CdBeSSe [P3m1] | PBEsol | CBM effective mass: 0.18 mₑ
Ba6Se3TeS2 [C2/m] | PBEsol (remark: doubtful) | CBM effective mass: 0.40 mₑ
Li5AgH4At2 [C222] | r2SCAN | CBM effective mass: 0.67 mₑ
Mg3ZnSe3Te [Cm] | r2SCAN | CBM effective mass: 0.21 mₑ
In2Al4AsSb5 [P3m1] | mBEEF (remark: doubtful: the gap is so narrow that the bands may be inverted) | CBM effective mass: 0.08 mₑ
Bi2Te2O7 [C2/m] | PBEsol (remark: doubtful) | CBM effective mass: 0.67 mₑ
Na5LiO6 [Cm] | r2SCAN+D3(BJ) | CBM effective mass: 1.05 mₑ
Ag2InGaSe4 [I-42m] | r2SCAN (remark: doubtful: the gap is so narrow that the bands may be inverted) | CBM effective mass: 0.05 mₑ
Ba3MgO4 [R-3c] | PBEsol | CBM effective mass: 0.49 mₑ
MgHgZn2Te2Se2 [C2] | r2SCAN | CBM effective mass: 0.12 mₑ
Ag2InBSe4 [I-4] | WC | CBM effective mass: 0.09 mₑ
I4BrCl [P1] | r2SCAN+D3(BJ) (remark: doubtful) | CBM effective mass: 1.78 mₑ